First-principles data

LaGa6Al in P4/mmm, tetragonal, tin-on-gallium substitution (SnGa) (next to 2 Al and 3 Ga), on 1 of 24 sublattice sites; r2SCAN; density of states N(E) averaged over approximately E_F ± 0.4 eV: 0.321 states/eV per atom
MgZr3N4 in I4/mmm, P substituting for N (next to 2 Mg and 4 Zr), 1 in 20; PBEsol; density of states N(E) averaged over approximately E_F ± 0.4 eV: 0.219 states/eV per atom
HfZrS2Te2 in C2/m; rev-vdW-DF2; density of states N(E) averaged over approximately E_F ± 0.4 eV: 0.325 states/eV per atom
WReSe4 in Pmmn; rVV10; density of states N(E) averaged over approximately E_F ± 0.4 eV: 0.392 states/eV per atom; Voigt–Reuss–Hill shear modulus: 28.16 GPa; aggregate Young's modulus Y (VRH): 70.42 GPa; Poisson's ratio (Voigt–Reuss–Hill average): 0.250
MoIrSi in Pnma, orthorhombic, gallium-on-silicon substitution (GaSi), on 1 of 8 sublattice sites; HSE06; density of states N(E) averaged over approximately E_F ± 0.4 eV: 0.347 states/eV per atom
Mg14InBi in P-6m2, hexagonal; optB88-vdW; density of states N(E) averaged over approximately E_F ± 0.4 eV: 0.429 states/eV per atom
CaIrNiP2 in I-4m2, tetragonal, tellurium-on-phosphorus substitution (TeP), on 1 of 10 sublattice sites; r2SCAN; density of states N(E) averaged over approximately E_F ± 0.4 eV: 0.450 states/eV per atom
MgRuAs in Pnma, orthorhombic, neutral missing arsenic atom (VAs), 24-atom host supercell; r2SCAN+SOC; density of states N(E) averaged over approximately E_F ± 0.4 eV: 0.439 states/eV per atom
Mg2Ir2Al in Immm, orthorhombic; LDA; density of states N(E) averaged over approximately E_F ± 0.4 eV: 0.392 states/eV per atom
SrCuGa2Al in I-4m2; HSEsol; density of states N(E) averaged over approximately E_F ± 0.4 eV: 0.299 states/eV per atom
TiAu4 in C2/m, monoclinic, tin-on-gold substitution (SnAu), on 1 of 24 sublattice sites; r2SCAN; density of states N(E) averaged over approximately E_F ± 0.4 eV: 0.672 states/eV per atom
Ti2Sn3S6Se4 in P-1, triclinic; r2SCAN+rVV10; density of states N(E) averaged over approximately E_F ± 0.4 eV: 0.151 states/eV per atom